Relaxed structures from a DFT study of Zn at the Σ7 (321)[-111] symmetric tilt grain boundary in fcc Ir

They can include metastable forms and reference structures, such as a clean host or a free molecule. Learned potentials proposed many of the starting structures, and made any amorphous part.

A bicrystal and its third vector (Ir143Zn), relaxed in r2SCAN:
144
Lattice="8.8796 -4.153 0.0063 2.2199 8.3061 -0.0105 0.0027 -0.0325 25.2333" pbc="T T T"
Ir 6.044 -2.517 0.547
Ir 3.827 1.638 0.548
Ir 1.607 5.792 0.536
Ir 3.997 -0.878 0.902
Ir 1.778 3.276 0.885
Ir 8.434 3.273 0.89
Ir 1.647 0.375 1.411
Ir 8.307 0.376 1.41
Ir 6.083 4.527 1.401
Ir 8.295 -2.228 1.966
Ir 6.077 1.926 1.959
Ir 3.856 6.08 1.962
Ir 6.11 -0.741 2.481
Ir 3.89 3.411 2.485
Ir 10.55 3.412 2.475
Ir 3.878 0.732 2.986
Ir 1.658 4.883 2.975
Ir 8.318 4.886 2.976
Ir 1.658 2.216 3.471
Ir 8.319 2.218 3.472
Ir 6.1 6.37 3.477
Ir 1.666 -0.448 4.013
Ir 8.328 -0.443 4.003
Ir 6.108 3.711 4.001
Ir 8.322 -3.115 4.515
Ir 6.103 1.036 4.516
Ir 3.885 5.189 4.505
Ir 10.549 2.516 5.043
Ir 6.111 -1.636 5.054
Ir 3.892 2.516 5.051
Ir 8.328 3.993 5.549
Ir 3.889 -0.151 5.569
Ir 1.67 3.992 5.553
Ir 1.659 1.331 6.044
Ir 8.318 1.33 6.037
Ir 6.099 5.484 6.042
Ir 8.334 -1.332 6.582
Ir 6.113 2.825 6.583
Ir 3.895 6.983 6.574
Ir 6.11 0.163 7.079
Ir 3.881 4.315 7.07
Ir 10.542 4.312 7.061
Ir 6.102 -2.518 7.584
Ir 3.877 1.633 7.583
Ir 1.663 5.792 7.565
Ir 3.89 -1.043 8.124
Ir 1.675 3.124 8.117
Ir 8.328 3.112 8.111
Ir 1.665 0.448 8.632
Ir 8.311 0.441 8.618
Ir 6.093 4.591 8.632
Ir 8.339 -2.22 9.146
Ir 6.111 1.936 9.149
Ir 3.902 6.092 9.136
Ir 6.125 -0.733 9.648
Ir 10.564 3.409 9.646
Ir 3.886 3.416 9.666
Ir 1.635 4.903 10.106
Ir 8.324 4.894 10.135
Ir 3.882 0.743 10.155
Ir 6.138 6.369 10.648
Ir 1.713 2.242 10.671
Ir 8.353 2.231 10.666
Ir 1.695 -0.371 11.222
Ir 8.356 -0.391 11.224
Ir 6.131 3.759 11.221
Ir 8.207 -3.291 11.733
Ir 5.991 0.849 11.745
Zn 3.691 4.997 11.763
Ir 6.172 -1.661 12.087
Ir 3.959 2.493 12.11
Ir 10.624 2.503 12.07
Ir 5.079 6.601 13.105
Ir 9.495 -1.677 13.157
Ir 7.29 2.468 13.152
Ir 2.664 0.813 13.514
Ir 9.369 0.846 13.526
Ir 7.13 4.988 13.516
Ir 5.025 -0.426 14.031
Ir 9.468 3.71 14.026
Ir 2.787 3.627 14.105
Ir 2.808 6.292 14.549
Ir 7.248 -1.987 14.579
Ir 5.036 2.17 14.582
Ir 0.563 0.674 15.078
Ir 7.219 0.677 15.078
Ir 4.995 4.837 15.063
Ir 2.783 -0.799 15.593
Ir 9.441 -0.803 15.608
Ir 7.228 3.362 15.593
Ir 5.004 -2.279 16.103
Ir 2.786 1.861 16.129
Ir 9.447 1.869 16.096
Ir 5 0.379 16.622
Ir 2.782 4.535 16.62
Ir 9.441 4.531 16.612
Ir 7.217 -1.103 17.126
Ir 5.006 3.058 17.123
Ir 2.785 7.2 17.117
Ir 0.556 1.571 17.663
Ir 7.215 1.574 17.657
Ir 4.992 5.727 17.657
Ir 2.778 0.096 18.171
Ir 9.438 0.096 18.175
Ir 7.217 4.25 18.167
Ir 5.007 -1.394 18.665
Ir 2.791 2.762 18.662
Ir 9.449 2.759 18.651
Ir 7.213 -2.889 19.204
Ir 4.994 1.264 19.206
Ir 2.772 5.421 19.203
Ir 0.565 -0.227 19.69
Ir 7.224 -0.224 19.687
Ir 5.005 3.929 19.684
Ir 9.445 -1.702 20.197
Ir 7.226 2.451 20.187
Ir 5.007 6.6 20.192
Ir 2.779 0.968 20.734
Ir 9.438 0.972 20.734
Ir 7.219 5.124 20.728
Ir 5.005 -0.508 21.245
Ir 2.784 3.645 21.235
Ir 9.445 3.644 21.234
Ir 7.213 -2.002 21.77
Ir 4.992 2.151 21.772
Ir 2.772 6.306 21.765
Ir 0.553 0.666 22.257
Ir 7.211 0.667 22.257
Ir 4.992 4.818 22.26
Ir 2.786 -0.809 22.769
Ir 9.444 -0.807 22.766
Ir 7.225 3.345 22.76
Ir 4.969 -2.292 23.285
Ir 2.75 1.86 23.285
Ir 9.409 1.861 23.281
Ir 4.978 0.31 23.843
Ir 2.76 4.462 23.832
Ir 9.418 4.465 23.83
Ir 7.33 -0.946 24.348
Ir 5.114 3.21 24.345
Ir 2.895 7.366 24.346
Ir 0.499 1.574 24.697
Ir 7.16 1.571 24.697
Ir 4.941 5.727 24.698
